When Cu8In4Al4Te15Se (P1) is calculated with HSEsol, the energy of formation is -0.46 eV per atom. We ran r2SCAN+U on Li2FeCrO4 (C2/m) and found that its energy of formation is -2.17 eV per atom. We ran DFT (r2SCAN) on Zn8NiTa15N32 (C2) and found that its energy of formation is -0.88 eV per atom. We ran DFT (r2SCAN) on Pr3Ru2Ge2 (Pbcm) and found that its energy of formation is -0.64 eV per atom. When ZnTi3N2 (P63/mmc) is calculated with DFT (r2SCAN), the energy of formation is -1.40 eV per atom. When ZnBe2Se3 (Cc) is calculated with hybrid DFT (HSE06), the energy of formation is -0.90 eV per atom. When NaLa16Cu15Sb32 (I-42m) is calculated with DFT (r2SCAN), the energy of formation is -0.83 eV per atom. When Ca2LaZn (C2/m) is calculated with r2SCAN+rVV10, the energy of formation is -0.09 eV per atom. We ran hybrid DFT (HSE06) on BiInSeS2 (P21/m) and found that its energy of formation is -0.49 eV per atom. When Ru36O (P-3m1) (no spin) is calculated with DFT (r2SCAN), the energy of formation is 0.05 eV per atom. When Ti2SbS6 (C2/m) is calculated with r2SCAN+rVV10, the energy of formation is -1.06 eV per atom. When molybdenum monoarsenide (P-6m2) is calculated with r2SCAN+rVV10, the energy of formation is -0.29 eV per atom.